Calculated properties

lead titanium tin oxide PbTi2SnO6 in Amm2, -1.5% strain applied along the [100] axis
functional: hybrid DFT (HSE06)
remark: doubtful
harmonic mean of the directional hole effective masses: 0.647 mₑ